DD-PBE0 on HSE06 geometries run on wurtzite AlN (#186), Na substituting for Al (NaAl), charge +2, spin 1, about C3v symmetry, nucleus: Al with 4 N at 1.87 to 1.91 Å, 3.25 Å from the atom with the most spin, mean of 3 alike (remark: the ground state is unsure; may be spin-contaminated) finished: ²⁷Al nuclear quadrupole coupling constant (NQCC) = 5.69 MHz, integrated spin magnetization in the atom's Voronoi volume = 0.002 electrons
HSE06 run on interstitial N2 in a-InGaZnO with In:Ga:Zn = 1:1:2, at a void-edge site hosting molecular N2 at q = 0, neither N coordinated to a metal, E_F = E_C, N2 gas reference (remark: a learned potential made the glass; not checked against measurements; without dispersion; one site in one model) finished: E^f (q = 0) = 1.24 eV
r²SCAN on HSE06 geometries run on zircon-type HfO4Si, Ti substituting for Hf (TiHf), charge -1, spin 1/2, about D2d symmetry, nucleus: Si with 4 O at 1.61 to 1.63 Å, 2.97 Å from the atom with the most spin, mean of 2 alike finished: integrated spin magnetization in the atom's Voronoi volume = 0.000 electrons
transition-state theory with Eckart tunneling on ωB97M-V//ωB97X-D3(BJ) run on exchange reaction ScBr3(g) + SiH2Cl2(g) → ScHBr2(g) + SiHBrCl2(g) (remark: not checked against measurements; in ωB97M-V at 300 °C it's limited by the products' separation, so only an upper bound) finished: log₁₀ of the rate coefficient in cm³ molecule⁻¹ s⁻¹ at 100 °C in the high-pressure limit = -26.3, log₁₀ of the rate coefficient in cm³ molecule⁻¹ s⁻¹ at 200 °C in the high-pressure limit = -22.4, log₁₀ of the rate coefficient in cm³ molecule⁻¹ s⁻¹ at 300 °C in the high-pressure limit = -20.0, log₁₀ of the rate coefficient in cm³ molecule⁻¹ s⁻¹ at 400 °C in the high-pressure limit = -18.9
r²SCAN+rVV10 run on adsorbed SiF4 on hydroxylated bixbyite-type In2O3(111), 3.4 bridging OH/nm², 0.56 intact molecules per nm² (remark: not checked against measurements) finished: binding energy to the surface (negative if bound) = -1.69 eV
LC-ωPBE-D3(BJ)/SMD//B3LYP-D4 run on aqueous In(OH)F(H2O)-NHIn(OH)2(H2O) + HF reaction (In–N cleavage, InN cluster model), extra explicit waters: 3, etchant: 1 M, path: new group binds to the metal first (remark: this method missed its lab check; the change with temperature is unreliable; the metal has fewer neighbors than in many solids, so may react far more easily than its film; the metal may hold too few waters; ωB97M-V's barriers on metals are below measured ones; forms with a further bridge, which can be much lower, were left out) finished: log10 of the Eyring rate constant per bond (s⁻¹) at 80 °C and 1 M etchant = 2.5
PBE0-D3(BJ)//ωB97X-D3(BJ) run on product complex of the gas-phase protolysis Ir(hfac)(CO)2 + HCl → IrCl(CO)2 + Hhfac, singlet; Hhfac: hexafluoroacetylacetone (enol), hfac: hexafluoroacetylacetonate (remark: not checked against measurements) finished: H − H(separated reactants) at 298 K = -8.0 kJ mol⁻¹
r²SCAN molecular dynamics run on fluorinated m-HfO2 (001) slab, 7.6 bridging F/nm², then 0.9/nm² O each exchanged for 2 F, recoil ejection of HfF from the surface, E_recoil = 16.03 eV applied to HfF as a whole along the outward surface normal, 3 Hf-O and 3 Hf-F surface bonds, Hf 1.70 Å below the topmost atom, 1.06 nm² cell, 0 K, single trajectory, desorbing fragment = kicked atoms and any ligands dragged along, minus those lost (remark: may be off, as the trajectory didn't conserve energy well) finished: kinetic energy of the departing fragment along the surface normal at t = 140.45 fs = 2.71 eV, kinetic energy of the departing fragment along the surface normal at t = 171.56 fs = 2.61 eV, kinetic energy of the departing fragment along the surface normal at t = 201.56 fs = 2.65 eV, kinetic energy of the departing fragment along the surface normal at t = 231.56 fs = 2.60 eV, kinetic energy of the departing fragment along the surface normal at t = 266.17 fs = 2.10 eV, kinetic energy of the departing fragment along the surface normal at t = 303.17 fs = 1.76 eV
PBEsol on r²SCAN geometries run on AlCTa2 (#194), Fe diffusion by exchange with a vacancy, substitutional on the Al site, paired with V_Al (remark: the same calculation in r2SCAN missed its lab check) finished: activation energy of diffusion at a fixed vacancy concentration = 0.91 eV
r²SCAN+rVV10 run on clean W(110), band of the antisymmetric C-H stretch of CH3 bonded to N (mixed with the C-H stretch of CH3 bonded to Si and W; 2 modes per cell) at the reacting site after the step SiMe3(NMe2) → SiMe3* + NMe2*, simulation cell of 1.1 nm² (remark: not checked against measurements; the product may have lower forms) finished: absolute IR intensity A per cell (E-field perpendicular to the surface) = 3.7 km/mol
B2GP-PLYP-D3(BJ)//ωB97X-D3(BJ) run on gas-phase dissociation YCl2(NHtBu) → YCl(NHtBu) + Cl (remark: not checked against measurements) finished: bond strength (BDE, 0 K) = 5.35 eV
HSE06 on r²SCAN geometries run on amorphous indium zinc oxide with an atomic In:Zn ratio of 5:1, O atom (bonded to 4 In; 3.07 Å from the defect) at an O vacancy holding one H (charge -1; as H on metal; the missing O was bonded to 4 In; nearest metals In at 1.7 Å, In at 2.4 Å, In at 2.4 Å, In at 2.8 Å and Zn at 3.4 Å) (remark: such values missed their lab check; a learned potential made the glass; metals trap two of the electrons, and in HSE06 such forms are almost never as stable as charge +1) finished: ¹⁷O quadrupole coupling constant (C_Q) = 3.16 MHz
LAK on r²SCAN geometries run on amorphous InGaZnO4 of low density (4.75 g/cm³), O atom (bonded to 2 In, 1 Ga and 1 Zn; 2.75 Å from the defect) at an O vacancy holding two H (charge 0; as two H on metals; the missing O was bonded to 1 In and 3 Zn; nearest metals Zn at 1.8 Å, In at 1.9 Å, Zn at 2.0 Å, Zn at 3.2 Å and Zn at 3.2 Å) (remark: such values missed their lab check; a learned potential made the glass; includes a lasting rearrangement of the glass) finished: ¹⁷O quadrupole coupling constant (C_Q) = 3.17 MHz
HSE06 on r²SCAN geometries run on amorphous In-Ga-Zn oxide (In:Ga:Zn = 10:1:1), nearest metal to an H on metal at an O vacancy holding one H (charge +1) (remark: such values missed their lab check; a learned potential made the glass; some sites aren't minima in HSE06) finished: site-averaged magnitude of the ⁷¹Ga NMR quadrupolar coupling C_Q (6 such Ga sites) = 12.8 MHz, min abs(C_Q) of ⁷¹Ga for 6 sites with Ga as that atom = 7.1 MHz, magnitude of the strongest ⁷¹Ga NMR quadrupolar coupling C_Q among 6 such Ga sites = 19.3 MHz, 1σ variability of the ⁷¹Ga QCC magnitude (C_Q) among 6 Ga sites = 5.2 MHz
HSE06 on r²SCAN geometries run on amorphous In-Zn oxide (In:Zn = 1:5), O atom (bonded to 1 In and 2 Zn; 3.25 Å from the defect) at an O vacancy (charge +2; the missing O was bonded to 3 In and 1 Zn; nearest metals In at 2.3 Å, In at 2.4 Å, In at 2.7 Å, Zn at 2.8 Å and Zn at 3.2 Å) (remark: such values missed their lab check; a learned potential made the glass) finished: ¹⁷O quadrupole coupling constant (C_Q) = 4.90 MHz
optB88-vdW//rev-vdW-DF2 run on O2* → 2 O* on dmbd-precovered Ru(10-15) (1.2 dmbd nm⁻²), 1.69 nm² cell, dmbd: 2,3-dimethylbutadiene (remark: the same calculation in rev-vdW-DF2 missed its lab check on clean surfaces' barriers; any barrier to entering the layer is left out) finished: saddle-point energy with respect to the gaseous reactant = -2.95 eV